hybrid DFT (HSE06) gives RhCuAl2 (P4/mmm) a mean atomic volume of 13.2 Å^3/atom.